{"formula": "Ba4GeTe2", "sg": "I-42d, no. 122", "xc": "hybrid DFT (HSE06)", "calculated smallest direct band-gap energy Eg,dir [eV]": 1.02, "calculated SOC-corrected band gap [eV]": 0.96}